ordered TlSe0.5S0.5 (Ima2) was studied in LAK (remark: doubtful: it includes the strain energy of another functional's geometry), where its energy of mixing from TlSe and TlS in the I4/mcm structure equals 4.868 meV/atom.